DFT results

| crystal | symmetry | functional | remark | result |
|---|---|---|---|---|
| monoclinic Zr₅O₂N | C2/c, No. 15 | r²SCAN | - | volume 15.0 A^3/atom |
| orthorhombic Hf₄TaReTe₄ | Cmmm, No. 65 | r2SCAN+rVV10 | the magnetic order is undecided | magnetization M 0.02 μB/atom |
| CuNi8F24 | Pmmm | r²SCAN | - | ΔEf -1.96 eV/atom |
| hexagonal ZrNb₂ | P6₃/mmc, No. 194 | r²SCAN | - | relative width of the superconducting gap distribution on the Fermi surface in r2SCAN, with any spin-orbit coupling correction 46 %; r2SCAN London penetration depth λL in the clean limit, including any SOC correction 76 nm; clean-limit coherence length (r2SCAN, with any SOC correction) 25 nm; r2SCAN λ⟨ω²⟩ with spin-orbit correction where applied 212 meV²; logarithmic average phonon frequency ω_log 13.1 meV |